First-principles data

formula & symmetry & case & functional & remark & average phonon-defect scattering rate at 0.5 THz due to force-constant changes only [ns⁻¹] & average phonon-defect scattering rate at 1 THz due to force-constant changes only [ns⁻¹] & average phonon-defect scattering rate at 1.5 THz due to force-constant changes only [ns⁻¹] & average phonon-defect scattering rate at 2 THz due to force-constant changes only [ns⁻¹] & average phonon-defect scattering rate at 3 THz due to force-constant changes only [ns⁻¹] & average phonon-defect scattering rate at 4 THz due to force-constant changes only [ns⁻¹] \\
\hline
GaInZnO$_{4}$ & R3m & Co substitutional on Zn, ordered supercell, q = 0, 3 unpaired spins, defect density 1e20 cm⁻³ & r²SCAN + T-matrix and Boltzmann transport & this method missed its lab check; leaves out scattering by the defect's spin or reorientation; the real, disordered material conducts heat much less well & 0.00035 & 0.0062 & 0.037 & 0.13 & 5.2 & 2.6 \\